First-principles data

polar Pca2_1 Hf0.5Zr0.5O2(111) slab between the (0001) faces of two ruthenium electrodes shorted together, d = 6 cation planes, ordered cation sublattice, hcp Ru strained to be commensurate with the film, one domain, abrupt junctions, P referred to cubic fluorite, added F to outermost cation ratio of 1/2 at the top junction, P↑ (toward the top) by r2SCAN+rVV10 (remark: not checked against measurements) -> zero-field out-of-plane polarisation of the structure at the film centre, referenced to the cubic fluorite phase 37.0 μC/cm², electric displacement D at the film center 37.8 μC/cm², out-of-plane strain ε_zz in the middle of the film (vs. bulk at the same in-plane lattice constants) -0.3 %, mean out-of-plane polar shift between the cation and anion sublattices in the bulk 0.17 angstrom
metal-ferroelectric-metal stack of (001)-oriented P4mm PbTiO3 and Pt(001) electrodes at zero bias, 21 cation planes thick, ending in PbO, fcc Pt strained to fit the film, abrupt single-domain model by r2SCAN+rVV10 (remark: not checked against measurements) -> zero-field polarization P_z of the local structure in the middle of the film 89.3 μC/cm², electric displacement D at the film center 88.8 μC/cm², out-of-plane strain ε_zz in the middle of the film (vs. bulk at the same in-plane lattice constants) -0.3 %, mean out-of-plane polar shift between the cation and anion sublattices in the bulk 0.41 angstrom